Computed values

Zn substituted at the Zr position in non-crystalline ZrB₂, mean over sites
functional: r²SCAN
remark: not checked against measurements; a learned potential made the glass; only 2 sites gave a value; sites were chosen for an easy hop of the host's atom
barrier to hop into a neighbouring Zr vacancy: 0.53 eV